First-principles data

With rev-vdW-DF2, we obtain for the bond-breaking step CH3CH2I* → CH2CH2I* + hydrogen adatom on rhodium (111) with a preadsorbed CO density of 9.9 nm⁻² (cell cross-section 1.01 nm^2) a C-H distance in the transition state (breaking bond) of 1.71 Å, a magnitude of the transition state's imaginary frequency (rigid slab) of 573 cm-1, a net Bader charge on the adsorbate in the transition state of 0.46 e and a zero-point correction to the forward barrier of -0.13 eV.
Calculations on a Mo atom (bonded to 2 O and 2 Cl, and to S of the surface) of intact adsorbed MoO2Cl2 on bare zinc-blende ZnS(110) (areal coverage of 0.82 per square nanometer) with r2SCAN+rVV10 yield a bond length Mo-O of 1.71 Å, a shortest bond length Mo-Cl of 2.27 Å, a longest bond length Mo-Cl of 2.31 Å, a bond length Mo-S (to the surface) of 2.67 Å and a height above the adsorbate-free surface's top heavy atom of 1.8 Å.
With optB88-vdW//rev-vdW-DF2, we obtain for Si2Cl6 adsorbed on Si-terminated PtSi(011) (axes b < a < c) precovered with 3.8 CH2CHCH2 per nm² (cell cross-section 1.58 nm^2) (remark: the same calculation in rev-vdW-DF2 missed its lab check on clean surfaces) an adsorption energy (negative if bound) of -0.86 eV and a change in adsorption energy from the clean surface (positive if weaker) of -0.19 eV.
Calculations on the Cl_O-Ga_Zr complex in monoclinic ZrO2 (charge -2, on the O site with 3 Zr at 2.05 to 2.16 Å, atom: Zr with 6 O at 2.10 to 2.30 Å, 1 Ga at 2.87 Å and 1 Cl at 2.88 Å, 2.1 Å from the defect) with HSE06 ΔSCF on r2SCAN geometries (remark: such values missed their lab check, which had only other elements) yield a core-level Zr 3d binding-energy shift (relative to the perfect crystal) of -0.74 eV.
With r2SCAN with HSE06 band edges, we obtain for Si_Ba in rhombohedral BaTiO3 (remark: such peaks were too low in GaN) an emission peak if radiative (hole capture at charge 0) of 1.92 eV.
With HSE06 ΔSCF, we obtain for a C atom (bonded to 1 P at 1.83 Å and 3 Si at 1.94 to 2.02 Å; bonded to the added P; 1.2 Å into the 4H-SiC from the interface at the Si face (0001) of 4H-SiC) at a Si dangling bond (backed by three C) with P in place of the Si (charge +1; spin moment 1 μB; 0.8 Å into the 4H-SiC from the interface at the Si face (0001) of 4H-SiC) in a stack of SiO2/4H-SiC (polar faces, model 3) (remark: atoms' shifts narrowly missed their lab check; one small model of the interface; the mean of any spin-split line) a core-level C 1s binding-energy shift (relative to the same atom without the defect) of 1.35 eV.
Calculations on further Al atom added to Ru(0001) with an existing Al coverage of 13.2 atoms nm⁻² (cell cross-section 1.59 nm^2) with RPBE//rev-vdW-DF2 (remark: the same calculation in rev-vdW-DF2 missed its lab check on clean surfaces; the surface itself rearranges; the search may have missed a lower arrangement of the layer; the clean surface's cell may differ in width) yield a change in adsorption energy from the clean surface (positive if weaker) of -0.11 eV.
Calculations on the aqueous cleavage of the Si-N bond of SiF3-N(SiH3)2 (a cluster model of silicon nitride) by acetic acid (3 further explicit waters, etchant at 1 mol/L, an alternative to the lowest path found, associative path) with PBE0-D3(BJ)/SMD//B3LYP-D4 (remark: this method missed its lab check; rough, as a constrained structure stands in for a saddle; ωB97M-V's Si-N barriers are far below those from measured etch rates) yield a Gibbs energy barrier at 25 °C (largest rise from the reactants or any minimum reached first) of 46.6 kJ/mol.
Calculations on a Ga atom (bonded to 5 O; 3.98 Å from the defect) at an O vacancy holding one H (charge +1; as H on metal; the missing O was bonded to 3 In and 1 Ga; nearest metals In at 2.1 Å, In at 2.1 Å, Ga at 2.4 Å, In at 2.6 Å and In at 3.6 Å) in amorphous In-Ga oxide (In:Ga = 3:1) with HSE06 on r2SCAN geometries (remark: such values missed their lab check; a learned potential made the glass; the sign means little, as η is near 1) yield a quadrupole coupling C_Q of ⁷¹Ga of 14.0 MHz.
With HSE06 ΔSCF on r2SCAN geometries, we obtain for F on O's site next to Mg on Ti's site in rutile TiO2 [P42/mnm] (charge -1, atom: F with 1 Mg at 2.01 Å, 2 Ti at 2.09 to 2.11 Å and 1 O at 2.59 Å, part of the defect) (remark: such values missed their lab check, which had only other elements) a core-level F 1s binding-energy shift (relative to F on O's site at charge +1) of -0.12 eV.
With LAK on r2SCAN geometries, we obtain for a Zn atom (bonded to 5 O; to 4 O without the defect; 3.82 Å from the defect) at an O vacancy holding two H (charge 0; as two H on metals; the missing O was bonded to 2 In, 1 Ga and 1 Zn; nearest metals Zn at 2.1 Å, In at 2.2 Å, Ga at 2.3 Å, In at 2.4 Å and In at 3.3 Å) in a-InGaZnO (In:Ga:Zn = 1:2:1) (remark: such values missed their lab check; a learned potential made the glass) a quadrupole coupling C_Q of ⁶⁷Zn of -24.3 MHz.
With LC-ωPBE-D3(BJ)/SMD//B3LYP-D4 with no outer waters, we obtain for the aqueous conversion of [WO3(C2H4NO2)2]²⁻ (distorted octahedral, singlet, ligand bound by 2 amine N and 1 carboxyl O) to [WO2(C2H4NO2)2(OH)2]²⁻ (octahedral, singlet, ligand bound by 2 amine N) (balanced by liquid water; ligand, in any protonation state: glycinate) (remark: not checked against measurements) a standard Gibbs energy change at 25 °C of 32.8 kJ/mol.